Simulation summary

r2SCAN+rVV10 run on galena (PbS), arsenic interstitial defect (remark: the guest may have taken a host atom's site) finished: Bader charge of the As atom (defect charge +3) = 0.78 e